First-principles data

Compound & Space group & Theory & Result \\
\hline
Na3FeS3 & P21/c & r2SCAN & electron effective mass m_n* (density of states) 18 m_0; effective density of states for electrons at room temperature 1.9e+21 cm⁻³; E(next same-spin CB) − E(lowest CB) 0.00 eV; hole effective mass 3.5 m_0; effective hole mass for density of states calculations 3.2 m_0; hole effective density of states (Nv) at room temperature 1.4e+20 cm⁻³ \\
Rb3K3NiBr8 & R-3m & r2SCAN+U+rVV10 & electron effective mass m_n* (density of states) 5.3 m_0; effective density of states for electrons at room temperature 3.1e+20 cm⁻³; E(next same-spin CB) − E(lowest CB) 0.00 eV; absolute energy difference between the majority- and minority-spin conduction band edges 1.13 eV; hole effective mass 21 m_0; effective hole mass for density of states calculations 10 m_0 \\